crystal  space group  theory  enthalpy of formation [eV atom⁻¹]
GeSSe  #9  PET-OMAD-S (machine-learned potential)  -0.28